Computed values

| compound | system | theory | remark | net Ru GPC at 400 °C [atoms/nm²] |
|---|---|---|---|---|
| thermal ALD of Ru on Ru(10-11) from Ru(CH2CHCHCH2)(PhEt), then NH3 | doses: 10 Pa for 2 s then 100 Pa for 10 s, with 5 s purges, PhEt: ethylbenzene | a mean-field microkinetic model on optB88-vdW//rev-vdW-DF2 (worse than guessing on published processes) | this model missed its lab check; the precursor already loosens a ligand as it lands; the model has no sink for the precursor's carbon, so any that stays limits growth; no growth of Ru, with solid C favoured; that may be false, as this functional puts deposition too far uphill; the cycles swing, perhaps falsely, and their mean is taken | 0.038 |